| Compound | Case | Method | Remark | IR intensity per cell with the field normal to the surface [km/mol] |
|---|---|---|---|---|
| α-cristobalite SiO$_{2}$(101) with a single-silanol density of 4.9 nm⁻² | band of the antisymmetric Al-O stretch of OH bonded to Al (one mode per cell) at the reacting site before the step Al-O-H* + HfCl4 → Al-O-HfCl3* + HCl (earlier: AlMe3 monomer binds at O-H and loses Me as CH4, then H2O replaces the grafted group's Me with OH, releasing CH4 (twice)), 1.6 nm² cell | r²SCAN+rVV10 | not checked against measurements | 3.4 |